DFT results

WMo5Al2 in P-4m2, no. 115, neutral vacant molybdenum site (Va_Mo) (site 1 of 2), 32-atom cell, from the pure elements | DFT-PBEsol | formation enthalpy 3.58 eV
LiSrBi in Pnma, (100) surface, 12.1 Å film | MVS | electron affinity 2.69 eV
In3B3P5As in P3m1, no. 156 | r2SCAN+SOC | electronic density of states near the Fermi level (within about 0.4 eV) 0.089 states/eV per atom
rhombohedral germanium telluride, magnesium substitutional on germanium (Mg_Ge), 1 in 16 | DFT-PBEsol | substitution energy -1.32 eV
Ti3Ga in Pm-3n, Al substituting for Ga, 1 in 8 | r2SCAN+D3(BJ) | substitution energy 0.51 eV
Cu5AgZnO8 in Immm | MACE-MPA-0 (machine-learned potential) | Hill shear modulus 25.70 GPa | Young's modulus E in the Hill approximation 71.99 GPa | frequency of the highest optical mode at Γ in the computed cell 550.0 cm^-1 | polycrystalline Poisson's ratio ν (Hill average) 0.401 | longitudinal sound speed in the polycrystalline material 5.488 km s⁻¹ | vt (polycrystal) 2.234 km s⁻¹
(100) Ca2AsH surface in P4/nmm, no. 129, 8.7 Å film | DFT-r2SCAN | E_surf 0.66 J/m^2
(101) CaAu4Ag2 surface in I4/mmm, no. 139, 12.8 Å film | HISS | workfunction 4.52 eV
(010) HfTa2C2 surface in Immm, no. 71, 6.5 Å film | r2SCAN+D3(BJ)+SOC | E_surf 2.67 J/m^2
CaYS2 in R-3m, no. 166 | DFT (LDA) | electronic density of states near the Fermi level (within about 0.4 eV) 0.332 states/eV per atom
ScHfRhZn in P4mm, no. 99 | DFT-PBEsol | bulk elastic modulus 121 GPa
(100) Rh2AgGa2 surface in P4/mbm, no. 127, 10.6 Å film | DFT-r2SCAN | average nearest-neighbour interatomic distance 2.545 Å | slab thickness between the outermost nuclei 9.206 Å | smallest interatomic separation 2.473 Å
(100) RuCoNi surface in C2/m, no. 12, 20.9 Å film | DFT-r2SCAN | workfunction 4.52 eV
Cu2InAlTe4 in I-4 | HISS+SOC | calculated minimum direct energy gap 1.667 eV
Cs2Mn3Te4 in Ibam, Bi substituting for Te, 1 in 16 | MS-PBEl (remark: not the ground state) | calculated largest gap near EF 0.429 eV | calculated gap between the highest occupied and lowest unoccupied levels 0.176 eV
B4N3P in Amm2, neutral P-on-B antisite (next to 2 N), 64-atom cell, from the pure elements | rMS-RPBEl (remark: doubtful: it includes the strain energy of another functional's geometry) | formation enthalpy 6.21 eV